HSE06 predicts that a Ga dangling bond (backed by three N) with added SH near the interface of Al2SiO5 on GaN(0001) (at a depth of 0.8 Å in GaN, measured from interface 1 between its Ga face (0001) and Al2SiO5) (remark: one site in one model; its depth differs with its charge; this method missed its lab check) has an A_iso(33S) of the atom with the highest spin population, q = +1 of 63.5 MHz.